Within LDA, CoNi4Si10 (#71) (+2.4% isotropic strain within the (001) plane) is found to have a calculated bandgap energy of 0.0 eV.